Simulation summary

Crystal, System, Method, La-N bond length of the newly formed bond in the product [angstrom]
hydroxyl-terminated hexagonal La2O3(0001) with a surface OH density of 10.0 nm⁻², "reaction OH* + N2H4 → NHNH2* + H2O (surface group's replacement), 1.20 nm² slab cell", r2SCAN+rVV10, 2.57